Task: estimate the r2SCAN result for amorphous Hf88Mg12 oxide (remark: a learned potential made the glass).
Answer: static relative permittivity ε$_r$ 18.320

Task: estimate the r2SCAN result for amorphous Ga57In43 oxide (remark: a learned potential made the glass).
Answer: static relative permittivity ε$_r$ 14.569

Q: What does r2SCAN give for non-crystalline As$_{0.27}$Se$_{0.43}$S$_{0.3}$ (remark: a learned potential made the glass)?
A: The static relative permittivity ε$_r$ is 8.240.

Task: estimate the r2SCAN result for non-crystalline Ta$_{0.62}$Ba$_{0.15}$Zr$_{0.13}$Ge$_{0.1}$O$_{2.16}$ (remark: a learned potential made the glass).
Answer: static relative permittivity ε$_r$ 17.502

Q: What does r2SCAN give for non-crystalline Ti$_{0.3}$Ga$_{0.29}$Ge$_{0.21}$Si$_{0.2}$O$_{1.855}$ (remark: a learned potential made the glass)?
A: The static relative permittivity ε$_r$ is 10.069.

Q: What does r2SCAN give for non-crystalline Hf$_{0.53}$Al$_{0.36}$Sr$_{0.11}$O$_{1.71}$ (remark: a learned potential made the glass)?
A: The static relative permittivity ε$_r$ is 14.562.

Q: What does r2SCAN give for amorphous La47Sr30Al12Si11 oxide (remark: a learned potential made the glass)?
A: The static relative permittivity ε$_r$ is 19.001.

Q: What does r2SCAN give for non-crystalline In$_{0.16}$Ge$_{0.06}$Te$_{0.61}$Se$_{0.17}$ (remark: a learned potential made the glass)?
A: The static relative permittivity ε$_r$ is 24.987.

Task: estimate the r2SCAN result for non-crystalline Al$_{0.46}$Hf$_{0.24}$Si$_{0.17}$Zr$_{0.13}$O$_{1.77}$ (remark: a learned potential made the glass).
Answer: static relative permittivity ε$_r$ 11.059

Task: estimate the r2SCAN result for non-crystalline Hf$_{0.75}$Si$_{0.17}$Zr$_{0.08}$O$_2$ (remark: a learned potential made the glass).
Answer: static relative permittivity ε$_r$ 16.449

Q: What does r2SCAN give for non-crystalline Si$_{0.83}$B$_{0.17}$O$_{1.915}$ (remark: a learned potential made the glass)?
A: The static relative permittivity ε$_r$ is 3.775.

Task: estimate the r2SCAN result for non-crystalline P$_{0.13}$Se$_{0.24}$S$_{0.63}$ (remark: a learned potential made the glass).
Answer: static relative permittivity ε$_r$ 5.753